First-principles data

When Cr at the Nb position in Nb2C (Pbcn) (1 in 16) is calculated with r2SCAN+SOC, the DOS near EF (about ±0.4 eV) is 0.454 states/eV per atom. When ZrSn4S6Se4 (P3m1) is calculated with rVV10, the theoretical largest energy gap near the Fermi level is 0.534 eV and the theoretical energy of the lowest unoccupied state relative to the highest occupied state is 0.534 eV. When Ag substituting for Rh in TiVRhGa (F-43m) (1 in 8) is calculated with DFT (r2SCAN), the substitution energy E_sub is 3.3 eV. We ran hybrid DFT (HSE06) on a thin (11-20)-oriented layer of BaSr2Cu (about 9 Å thick (on the ordered crystal's own axes), with K for the outermost Ba) and found that its theoretical bandgap is 0.0 eV. We ran hybrid DFT (HSE06) on Cs2MoOBr5 (100) (I4mm) (11.2 Å film) and found that its magnetization M is 0.1 Bohr magnetons per atom. We ran hybrid DFT (HSE06) on Lu4Ru7Ge6 (Im-3m) and found that its DOS near EF (about ±0.4 eV) is 0.528 states/eV per atom. We ran DFT (PBEsol) on a neutral vacancy on the La sublattice in LaIr2Zn2B (P4/mmm) (24-atom cell) and found that its DOS near EF (about ±0.4 eV) is 0.350 states/eV per atom. When Rb4HfTe4 (I-42m) is calculated with DFT (PBEsol), the lowest ω_opt(Γ) (< 0 if imaginary) is 31.21 cm-1. When a neutral V vacancy (next to 4 Pd and 10 V) in V7Pd (I4/mmm) (32-atom cell, V-rich) is calculated with r2SCAN+rVV10, the formation enthalpy is 2.5 eV. We ran hybrid DFT (HSE06) on a neutral Sb interstitial in In3Al4AsSb6 (R3m) (42-atom cell) and found that its theoretical energy of the lowest unoccupied state relative to the highest occupied state is 0.000 eV. We ran hybrid DFT (HSE06) on a two-dimensional structure of TaWReS6 and found that its E_vac − E_CBM is 4.2 eV. We ran HISS+SOC on the (11-20) surface of Mg2STe (R3m) (12.8 Å film) (remark: doubtful: it includes the strain energy of another functional's geometry) and found that its E_surf is 0.3 J/m². We ran DFT (r2SCAN) on LuIrSn (P-62m) and found that its DOS near EF (about ±0.2 eV) is 0.532 states/eV per atom. When Se at the Sb position (next to 1 Al and 3 In) in InAl5P4Sb2 (P3m1) (1 in 6) is calculated with DFT (r2SCAN), the substitution energy E_sub is -1.0 eV. When W at the Mo position in beta-HfMo2O8 (1 in 8) is calculated with HISS, the theoretical largest energy gap near the Fermi level is 5.208 eV and the theoretical energy of the lowest unoccupied state relative to the highest occupied state is 5.208 eV. When YbHg2 (11-20) (P6/mmm) (9.7 Å film) is calculated with HSE03, the electron work function is 3.8 eV.